zinc-blende CdS (No. 216); HSE06@PBE; calculated band-gap energy 2.02 eV; vs measured: band gap = 2.42 eV (sphalerite, 298 K)